Simulation summary

r2SCAN run on amorphous 42.6Al2O3-36.8SiO2-16.2TiO2-4.4La2O3 (mol%) (remark: a learned potential made the glass) finished: ε(0) = 9.76
r2SCAN+rVV10 run on amorphous 85.2HfO2-9.3La2O3-5.5MgO (mol%) (remark: a learned potential made the glass) finished: mass density = 8.567 g cm⁻³, Young's modulus = 132 GPa, average cation coordination = 6.41, mean bond length ⟨d⟩ = 2.184 angstrom, ΔE_form = -3.71 eV/atom
r2SCAN run on amorphous 93.6ZrO2-6.4Sc2O3 (mol%) (remark: a learned potential made the glass) finished: ε(0) = 22.6
r2SCAN run on Co60Ti20B20 metallic glass (remark: a learned potential made the glass) finished: mass density = 7.345 g cm⁻³, ⟨CN⟩ = 12.1, mean bond length ⟨d⟩ = 2.477 angstrom, ΔE_form = -0.169 eV/atom
r2SCAN with HSE06's shift run on a-Si0.5B0.32Y0.18O0.751N0.666 (remark: a learned potential made the glass) finished: calculated Tauc gap energy ET = 4.62 eV, n (λ = 633 nm) = 1.826
r2SCAN run on Fe67B15Si11Zr7 metallic glass (remark: a learned potential made the glass) finished: mass density = 6.929 g cm⁻³, ⟨CN⟩ = 11.9, mean bond length ⟨d⟩ = 2.536 angstrom, ΔE_form = -0.0775 eV/atom
r2SCAN run on amorphous La68Zr32 oxynitride with 24% N (remark: a learned potential made the glass) finished: ε(0) = 27.6
r2SCAN+rVV10 run on amorphous 66.7Al2O3-33.3SiO2 (mol%) (remark: a learned potential made the glass) finished: mass density = 3.019 g cm⁻³, Young's modulus = 130 GPa, average cation coordination = 4.46, mean bond length ⟨d⟩ = 1.779 angstrom, ΔE_form = -3.15 eV/atom
r2SCAN with HSE06's shift run on a-Ge32Te68 (remark: a learned potential made the glass) finished: n (λ = 1550 nm) = 4.723
r2SCAN with HSE06's shift run on amorphous 58Ta2O5-26Al2O3-16Y2O3 (mol%) (remark: a learned potential made the glass) finished: calculated Tauc gap energy ET = 4.85 eV, n (λ = 633 nm) = 1.997
r2SCAN run on a-Ge7S82Se11 (remark: a learned potential made the glass) finished: ε(0) = 5.01
r2SCAN with HSE06's shift run on a-Hf0.5La0.39Si0.11O0.775N0.687 (remark: a learned potential made the glass) finished: calculated Tauc gap energy ET = 3.32 eV, n (λ = 633 nm) = 2.334
a learned potential run on a-As19Ge17Te64 finished: mass density = 5.275 g cm⁻³, number density of atoms = 29.35 atoms/nm³, ⟨r⟩ = 2.643
r2SCAN+rVV10 run on amorphous 52GeO2-30SiO2-18HfO2 (mol%) (remark: a learned potential made the glass) finished: mass density = 3.965 g cm⁻³, Young's modulus = 54.2 GPa, average cation coordination = 4.30, mean bond length ⟨d⟩ = 1.779 angstrom, ΔE_form = -2.42 eV/atom
r2SCAN run on a-Ge18Sn13Sb6Se63 (remark: a learned potential made the glass) finished: ε(0) = 14.8
r2SCAN with HSE06's shift run on amorphous In31Ga25Al24Sn20 oxide (remark: a learned potential made the glass) finished: calculated Tauc gap energy ET = 2.91 eV, n (λ = 633 nm) = 1.954